Q: What does r2SCAN and HSE06 give for hexagonal Y₃NiAlS₇ [P6₃]?
A: The elastic constant C11 is 116 GPa, the elastic constant C12 is 36.0 GPa, the elastic constant C13 is 47.7 GPa, the elastic constant C33 is 116 GPa and the elastic constant C44 is 40.6 GPa.